Calculated properties

clean Ge(100)-p(2×2) with buckled dimers, surface Ge atom (bonded to 3 Ge, and to Ga of the adsorbate; 0.3 Å below the adsorbate-free surface's top heavy atom) beside reacted GaMe3 (split into C2H6Ga (on Ge) and CH3 (on Ge)), coverage 0.78 per nm² / PBEsol ΔSCF on r2SCAN+rVV10 geometries (remark: its lab check passed, but had no case like this; a 3p hole stands in for the 3d one; other products may be lower) / core-level Ge 3d5/2 binding energy (from the vacuum level of the adsorbate-free surface, calibrated to one measured line) 33.70 eV / core-level Ge 3d5/2 binding-energy shift (relative to the substrate's own line) -0.12 eV